Calculated properties

DD-r2SCANH predicts that As substituting for S (6-fold site) in RaMg2S3 [Immm] (1 in 27) (remark: doubtful) has a theoretical largest spacing between adjacent energy levels near the Fermi level of 2.000 eV.